Calculated properties

| Compound | Symmetry | Case | Theory | Remark | ¹³C isotropic hyperfine parameter a_iso [MHz] | Axial component b of the carbon-13 hyperfine tensor (A∥ = a + 2b) [MHz] |
|---|---|---|---|---|---|---|
| 4H-SiC | P63mc, No. 186 | defect pair of a titanium-on-silicon substitution and a chlorine-on-carbon substitution, 4H polytype, charge +2, spin 1/2, on the quasi-cubic site of C and the quasi-cubic site of Si, about Cs symmetry, nucleus: C with 3 Si at 1.82 to 1.85 Å and 1 Ti at 2.03 Å, 2.03 Å from the atom with the most spin, mean of 2 alike | r²SCAN on HSE06 geometries | in a test radical the isotropic part was over 25% off the all-electron value | -5.30 | 2.71 |
| cubic diamond (C) | - | defect pair of sulfur on a lattice site and magnesium on a lattice site, charge -1, spin 1/2, about Cs symmetry, nucleus: C with 3 C at 1.50 to 1.52 Å and 1 S at 1.84 Å, 1.84 Å from the atom with the most spin | r²SCAN on HSE06 geometries | this charge is never the stable one; probably depends on the cell's size; in a test radical the isotropic part was over 25% off the all-electron value | 171 | 15.5 |